Calculated properties

Formula	Symmetry	Case	Functional	Remark	Result
c-Si	-	Zn_Si-Zn_Si pair, lowest-energy structure taken separately for each charge	HSE06	the spin is unsure	transition level above the valence band top at a hydrostatic volume change of -1.5% (0/-1) 0.330 eV; transition level above the valence band top at a hydrostatic volume change of +1.5% (0/-1) 0.328 eV; transition level above the valence band top at -2% biaxial strain in the (001) plane in the most favourable orientation (0/-1) 0.176 eV; transition level above the valence band top at +2% biaxial strain in the (001) plane in the most favourable orientation (0/-1) 0.129 eV; transition level above the valence band top at -1% strain under uniaxial stress along [110] in the most favourable orientation (0/-1) 0.231 eV; transition level above the valence band top at +1% strain under uniaxial stress along [110] in the most favourable orientation (0/-1) 0.247 eV
zinc-blende AlAs	No. 216	O_As-Si_Al pair, lowest-energy structure taken separately for each charge	HSE06	the pair may not be bound; not checked against measurements	transition level above the valence band top at a hydrostatic volume change of -1.5% (+2/+1) 0.203 eV; transition level above the valence band top at a hydrostatic volume change of +1.5% (+2/+1) 0.449 eV; transition level above the valence band top at -2% biaxial strain in the (001) plane in the most favourable orientation (+2/+1) 0.237 eV; transition level above the valence band top at +2% biaxial strain in the (001) plane in the most favourable orientation (+2/+1) 0.453 eV; transition level above the valence band top at -1% strain under uniaxial stress along [110] in the most favourable orientation (+2/+1) 0.255 eV; transition level above the valence band top at +1% strain under uniaxial stress along [110] in the most favourable orientation (+2/+1) 0.306 eV
monoclinic HfO₂	No. 14	Ba_Hf-N_O pair, lowest-energy structure taken separately for each charge	HSE06	the supercell may bias an open shell's anisotropy; not checked against measurements	transition level above the valence band top at a hydrostatic volume change of -1.5% (+2/-1) 2.022 eV; transition level above the valence band top at a hydrostatic volume change of +1.5% (+2/-1) 1.968 eV; transition level above the valence band top at -2% biaxial strain in the (001) plane (+2/-1) 2.065 eV; transition level above the valence band top at +2% biaxial strain in the (001) plane (+2/-1) 1.998 eV; transition level above the valence band top at -1% strain under uniaxial stress along [100] (+2/-1) 2.004 eV; transition level above the valence band top at +1% strain under uniaxial stress along [100] (+2/-1) 1.983 eV
hexagonal GaN	-	Be_Ga-V_N pair, lowest-energy structure taken separately for each charge	HSE06	its two charges lie on unlike sites or axes; not checked against measurements	transition level above the valence band top at a hydrostatic volume change of -1.5% (+2/0) 0.913 eV; transition level above the valence band top at a hydrostatic volume change of +1.5% (+2/0) 1.124 eV; transition level above the valence band top at -2% biaxial strain in the (001) plane (+2/0) 0.584 eV; transition level above the valence band top at +2% biaxial strain in the (001) plane (+2/0) 1.298 eV; transition level above the valence band top at -1% strain under uniaxial stress along [100] in the most favourable orientation (+2/0) 0.925 eV; transition level above the valence band top at +1% strain under uniaxial stress along [100] in the most favourable orientation (+2/0) 1.064 eV